Computed values

r²SCAN+rVV10 run on short-circuited RhAl(110)/wurtzite ZnO(0001)/RhAl(110) capacitor, film thickness 8 cation planes, CsCl-type RhAl electrodes strained to the film, sharp interfaces, single domain, plane index increasing in the direction of P (remark: not checked against measurements; the electrode is strained by up to 6.0%) finished: electronic density of states D(E_F) in cation layer 7 = 0.0068 per eV per cation, electronic density of states D(E_F) in cation layer 8 = 0.050 per eV per cation
r²SCAN+rVV10 run on short-circuited Mo(110)/Pca2_1-Hf0.5Zr0.5O2(001)/Mo(110) heterostructure, 8 cation planes thick, ordered alloy, bcc Mo strained to fit the film, abrupt single-domain model, polarization counted from cubic fluorite, with W in place of the metal of the electrode's first plane at its top interface, polarized toward the top interface, planes counted from the interface that the polarization points away from (remark: not checked against measurements) finished: electronic density of states D(E_F) in cation layer 7 = 0.0087 per eV per cation, electronic density of states D(E_F) in cation layer 8 = 0.20 per eV per cation
r²SCAN+rVV10 run on ferroelectric orthorhombic (Pca2_1) Hf0.5Zr0.5O2(001) sandwiched between RuAl(110) electrodes under short-circuit conditions, 8 cation planes thick, ordered alloy, CsCl-type RuAl strained to fit the film, abrupt single-domain model, polarization counted from cubic fluorite, with 1 O removed for each outermost cation at its top interface, polarized toward the top interface, planes counted from the interface that the polarization points away from (remark: not checked against measurements) finished: electronic density of states D(E_F) in cation layer 7 = 0.035 per eV per cation, electronic density of states D(E_F) in cation layer 8 = 0.25 per eV per cation
r²SCAN+rVV10 run on (0001)-oriented wurtzite Al0.67Sc0.33N between shorted (110)-oriented molybdenum electrodes, 8 cation planes thick, ordered alloy with zigzag chains of the rarer cation, bcc Mo strained to fit the film, abrupt single-domain model, with Pt in place of the metal of the electrode's first plane at its top interface, polarized away from the top interface, planes counted from the interface that the polarization points away from (remark: not checked against measurements; an electrode reconstructed) finished: electronic density of states D(E_F) in cation layer 7 = 0.010 per eV per cation, electronic density of states D(E_F) in cation layer 8 = 0.050 per eV per cation
r²SCAN+rVV10 run on (0001)-oriented wurtzite Al0.67Sc0.33N between shorted (111)-oriented platinum electrodes, 8 cation planes thick, ordered alloy with zigzag chains of the rarer cation, fcc Pt strained to fit the film, abrupt single-domain model, polarized from bottom to top, with one N vacancy in the layer of cation plane 7 from the bottom, one per 55 Å², neutral cell, planes counted from the interface that the polarization points away from (remark: not checked against measurements) finished: electronic density of states D(E_F) in cation layer 7 = 0.0078 per eV per cation, electronic density of states D(E_F) in cation layer 8 = 0.018 per eV per cation
r²SCAN+rVV10 run on FE Hf0.5Zr0.5O2(001) (Pca2_1) between Si-terminated CoSi2(001) plates with no voltage across them, 8 cation planes thick, ordered alloy, fluorite-type CoSi2 strained to fit the film, abrupt single-domain model, polarization counted from cubic fluorite, with 1/2 O removed and 1/2 F added for each outermost cation at its top interface, polarized toward the top interface, planes counted from the interface that the polarization points away from (remark: not checked against measurements; the electrode is strained by up to 5.1%) finished: electronic density of states D(E_F) in cation layer 7 = 0.0045 per eV per cation, electronic density of states D(E_F) in cation layer 8 = 0.12 per eV per cation